Computed values

Task: estimate the r²SCAN result for Ba4PtIn intermetallic (space group P21/m).
Answer: g(EF) 0.88 per eV per atom

Q: What does r²SCAN give for niobium ruthenium arsenide (NbRuAs) (space group Pnma)?
A: The g(EF) is 0.24 per eV per atom.

Q: What does r²SCAN give for Ti3Cu4Ga4 (space group Immm)?
A: The g(EF) is 0.45 per eV per atom.

Task: estimate the r²SCAN result for thulium molybdenum silicide (Tm2Mo3Si4) (space group P21/c).
Answer: g(EF) 0.29 per eV per atom

Task: estimate the r²SCAN result for Pd3Cu3Al2 intermetallic (space group Pmmm).
Answer: g(EF) 0.26 per eV per atom

Task: estimate the r²SCAN result for Ta3NbMo8 (space group Immm).
Answer: g(EF) 0.41 per eV per atom

Q: What does r²SCAN give for magnesium nickel ruthenium antimonide (Mg2NiRuSb2) (space group Ibam)?
A: The g(EF) is 0.46 per eV per atom.

Task: estimate the r²SCAN result for BaCuTe2S4 (space group I-42m).
Answer: g(EF) 0.43 per eV per atom

Task: estimate the r2SCAN+rVV10 result for Ca6Bi3O (space group Cmc21).
Answer: g(EF) 0.31 per eV per atom

Task: estimate the r²SCAN result for ZrNbB2 (space group Amm2).
Answer: g(EF) 0.35 per eV per atom

Task: estimate the r²SCAN result for titanium molybdenum aluminum carbide (Ti4Mo2Al3C3) (space group C2/c).
Answer: g(EF) 0.34 per eV per atom

Task: estimate the r²SCAN result for palladium tin boride (Pd6SnB2) (space group C2/m).
Answer: g(EF) 0.31 per eV per atom